Task: estimate the transition-state theory on r2SCAN+rVV10 with RPBE's prefactor result for a single Ru adatom on fcc Co(111) (remark: this method missed its lab check on barriers; only a scale, as the barrier is under 3 kT).
Answer: single-path hopping rate in the most favourable direction at 25 °C 4.9e+11 s⁻¹, single-path hopping rate in the most favourable direction at 100 °C 6.5e+11 s⁻¹, single-path hopping rate in the most favourable direction at 250 °C 9e+11 s⁻¹ and single-path hopping rate in the most favourable direction at 400 °C 1.1e+12 s⁻¹

Q: What does transition-state theory on r2SCAN+rVV10 give for Ir/Ta(110) (single adatom, 1.5% biaxial compression) (remark: not checked against measurements)?
A: The single-path hopping rate in the most favourable direction at 25 °C is 0.18 s⁻¹, the single-path hopping rate in the most favourable direction at 100 °C is 70 s⁻¹, the single-path hopping rate in the most favourable direction at 250 °C is 61000 s⁻¹ and the single-path hopping rate in the most favourable direction at 400 °C is 2.6e+06 s⁻¹.